[r2SCAN+rVV10 shifted to the HSE06 gap] Fr1 Mg1 P1 in P4/nmm: calculated energy difference ΔE (absorption onset minus band gap) = 0.06 eV, direct absorption edge (α = 10 μm⁻¹) = 2.72 eV, direct optical absorption coefficient α at λ = 589 nm = 2.1 per μm, ideal solar cell efficiency for a 0.5 μm thick absorber with direct absorption only = 22.4 %
[r2SCAN] Ag2 Ca1 S4 Sb1 in I-4m2: reflectance (λ = 450 nm) = 33 %, reflectance (λ = 550 nm) = 27 %, reflectance (λ = 633 nm) = 31 %, reflectance (λ = 650 nm) = 33 %
[r2SCAN] Pd5Ge2 in C2/c: Re(ε) at 633 nm = -3.2, imaginary part of the dielectric function at 633 nm = 19
[r2SCAN] Ca2 Mn1 Se3 in Pnma: avg. Bader vol. (Ca) = 14.5 Å^3, avg. Bader vol. (Mn) = 13.8 Å^3, avg. Bader vol. (Se) = 35.2 Å^3